Computed values

Task: estimate the DFT-LDA result for the (11-20) surface of Cd3S2Se (space group P3m1) (8.5 Å film).
Answer: ionization potential (IP) 6.12 eV

Task: estimate the DFT (PBEsol) result for C replacing N (next to 3 In and 3 Sc) in ordered Sc0.75In0.25N (space group R-3m) (1 in 16) (remark: doubtful).
Answer: M_tot per cell 0.110 μ_B and highest spin magnetic moment among all atomic sites 0.033 μ_B

Q: What does MEAM (force field) give for MnFe2Co (space group P4mm)?
A: The V/N is 11.6 Å³/atom.

Task: estimate the r²SCANh result for Ga substituting for Ge in GeSSe (space group C2) (1 in 12).
Answer: calculated widest band gap in the vicinity of the Fermi level 2.227 eV and calculated occupied-unoccupied gap 0.000 eV